r2SCAN+rVV10 run on β-Si3N4(0001) with 6.0 NH2 and 6.0 NH per nm², band of the skeletal bend at C bonded to three C and Ru (2 modes per cell) at the reacting site after the step Ru(dmbd)(CO)3 → Ru(dmbd)(CO)2* + CO (dmbd = 2,3-dimethylbutadiene), 1.5 nm² cell (remark: not checked against measurements; the product may have lower forms) finished: IR intensity per cell with the field normal to the surface = 0.5 km/mol
PBEsol run on H-covered Ge(001)-2×1, with its top layer of Si, band of the rock of SiH2 bonded to two Ge (2 modes per cell) at the reacting site before the step H* + H* → H2(g) (with both atoms from the first of two neighbouring top atoms that aren't dimerised (SiH-H and SiH-H); each site atom also has an outer H), 2.6 nm² cell (remark: not checked against measurements) finished: IR intensity per cell with the field normal to the surface = 0.0 km/mol
PBEsol run on GaN(10-10), with one NH2 on each top Ga and one H on each top N, band of the wag of NH2 bonded to Ga (2 modes per cell) at the reacting site before the step N-H* + SiMe3(NMe2) → N-SiMe3* + HNMe2, 1.0 nm² cell (remark: not checked against measurements; rough, from few k-points) finished: in-plane IR intensity per cell (x + y) = 190 km/mol
r2SCAN+rVV10 run on α-cristobalite SiO₂(101) surface with 4.9 single silanol groups per nm², band of the rock of CH3 bonded to Si (the highest in wavenumber of 3 such; 3 modes per cell) at the reacting site before the step O-SiMe3* + SiH2(NEt2)2 → O-SiH2(NEt2)* + SiMe3(NEt2) (earlier: SiMe3(NMe2) binds at O-H and loses NMe2 as HNMe2), 1.6 nm² cell (remark: not checked against measurements) finished: IR intensity per cell with the field normal to the surface = 36 km/mol
r2SCAN+rVV10 run on hydroxylated monoclinic HfO2(-111), with 2.3 terminal OH and 2.3 bridging OH per nm², band of the antisymmetric Hf-O stretch of O bonded to four Hf (mixed with the Hf-O stretch of OH bonded to two Hf; one mode per cell) at the reacting site after the step O-HfCl3* + H2O → O-HfCl2(OH)* + HCl (earlier: HfCl4 binds at O-H and loses Cl as HCl), 1.3 nm² cell (remark: not checked against measurements; the product may have lower forms; less sure, as it couples to atoms that were held) finished: IR intensity per cell with the field normal to the surface = 0.4 km/mol
r2SCAN+rVV10 run on bare (0001)-oriented Ru, band of the symmetric Ru-N stretch of NH bonded to three Ru (one mode per cell) at the reacting site after the step NH2* → NH* + H* (earlier: NH2 is adsorbed alone), 1.0 nm² cell (remark: not checked against measurements; the product may have lower forms) finished: IR intensity per cell with the field normal to the surface = 0.4 km/mol
PBEsol run on adsorbate-free Si(001)-(2x1), band of the bend of SiH bonded to B, two Si and Sn (2 modes per cell) at the reacting site after the step BH3(g) → BH2* + H* (at the two atoms of one dimer (bare Si and bare Sn)), 2.4 nm² cell (remark: not checked against measurements; the product may have lower forms; rough, from few k-points) finished: in-plane IR intensity per cell (x + y) = 800 km/mol
r2SCAN+rVV10 run on hydroxylated α-Al₂O₃(0001) slab bearing 15.3 bridging OH per square nanometer of surface, band of the Al-O stretch of O bonded to two Al and Hf (mixed with the Hf-O stretch of O bonded to two Al and Hf; one mode per cell) at the reacting site before the step O-H* + O-Hf(OH)3* → (O)2Hf(OH)2* + H2O (earlier: HfCl4 binds at O-H and loses Cl as HCl, then H2O replaces the grafted group's Cl with OH, releasing HCl (three times)), 1.4 nm² cell (remark: not checked against measurements) finished: IR intensity per cell with the field normal to the surface = 71 km/mol
PBEsol run on amorphous InGaZnO₄ slab bearing 6.9 OH per square nanometer of surface, band of the antisymmetric Si-C stretch of CH3 bonded to Si (mixed with the rock of CH3 bonded to Si; skeletal bend at Si bonded to two C, N and O; one mode per cell) at the reacting site before the step O-H* + O-SiMe2(NMe2)* → (O)2SiMe2* + HNMe2 (earlier: SiMe2(NMe2)2 binds at O-H and loses NMe2 as HNMe2), 1.2 nm² cell (remark: not checked against measurements; one small patch, and a learned potential made the glass) finished: IR intensity per cell with the field normal to the surface = 43 km/mol
rev-vdW-DF2 run on bare (111)-oriented Ir, band of the bend of SiH bonded to three Ir (the higher in wavenumber of 2 such; one mode per cell) at the reacting site after the step SiH3* → SiH2* + H* (earlier: SiH4 dissociates at its bond to H), 1.0 nm² cell (remark: not checked against measurements; one H had left the Si atom beforehand, which the equation doesn't show; the product may have lower forms) finished: IR intensity per cell with the field normal to the surface = 3.5 km/mol
PBEsol run on bare (110)-oriented Mo, band of the umbrella of CH3 bonded to three Mo (mixed with the antisymmetric deformation of CH3 bonded to three Mo; one mode per cell) at the reacting site after the step NMe2* → NMe* + CH3* (earlier: NMe2 is adsorbed alone), 1.1 nm² cell (remark: not checked against measurements; the product may have lower forms) finished: IR intensity per cell with the field normal to the surface = 4.7 km/mol